Computed values

[r2SCAN meta-GGA] rutile TiO2 in P42/mnm: density = 4.25 g/cc, cohesive energy = 6.77 eV atom⁻¹ [measured: density = 4.26 g/cm³ (rutile, white pigment), cohesive energy = 458 kcal/mol (rutile)]
[r2SCAN+U] Li2VO(PO4) in C2/c: density = 3.19 g/cc, ΔE vs. competing phases = 81 meV per atom
[r2SCAN meta-GGA] RbSrBi in F-43m: density = 4.42 g/cc, ΔE vs. competing phases = 136 meV per atom, cohesive energy = 2.35 eV atom⁻¹
[r2SCAN meta-GGA] LiNi3Ga2O8 in R-3m: density = 5.65 g/cc, ΔE vs. competing phases = 30 meV per atom, cohesive energy = 4.71 eV atom⁻¹
[r2SCAN+U] BiCrTeO6 in P-31c: density = 6.95 g/cc, ΔE vs. competing phases = -17 meV per atom
[r2SCAN+D4] BiTeBr in P3m1: density = 6.48 g/cc, ΔE vs. competing phases = -38 meV per atom [measured: density = 6.65 g/cm³ (experimental density)]
[DFT (PBE)] KLiS in F-43m: density = 1.97 g/cc, ΔE vs. competing phases = 292 meV per atom, cohesive energy = 2.80 eV atom⁻¹
[r2SCAN+rVV10] HgV2O6 in C2/m: density = 6.11 g/cc, ΔE vs. competing phases = 6 meV per atom, cohesive energy = 5.17 eV atom⁻¹
[r2SCAN+rVV10] K3GdAs2S8 in C2/c: density = 3.01 g/cc, ΔE vs. competing phases = -5 meV per atom, cohesive energy = 3.78 eV atom⁻¹
[r2SCAN meta-GGA] SrMnCrO4 in P21/m: density = 4.81 g/cc, cohesive energy = 5.38 eV atom⁻¹
[DFT (PBE)] K3P2Cl9 in P321: density = 1.76 g/cc, ΔE vs. competing phases = 60 meV per atom, cohesive energy = 2.83 eV atom⁻¹
[r2SCAN+rVV10] KTiPSe5 in C2/m: density = 3.87 g/cc, ΔE vs. competing phases = -8 meV per atom, cohesive energy = 3.75 eV atom⁻¹
[r2SCAN+rVV10] Bi2MnTe4 in R-3m: density = 7.30 g/cc, ΔE vs. competing phases = 12 meV per atom, cohesive energy = 2.99 eV atom⁻¹
[r2SCAN meta-GGA] ReSbO6 in R-3: density = 6.90 g/cc, ΔE vs. competing phases = 45 meV per atom, cohesive energy = 4.89 eV atom⁻¹
[r2SCAN meta-GGA] Na3VO4 in I-42m: density = 2.59 g/cc, ΔE vs. competing phases = 22 meV per atom, cohesive energy = 4.73 eV atom⁻¹ [measured: Na3VO4 (cubic): density = 2.722 g/cm³]
[r2SCAN+rVV10] CsNaCoI4 in I-4: density = 4.00 g/cc, ΔE vs. competing phases = 43 meV per atom, cohesive energy = 2.83 eV atom⁻¹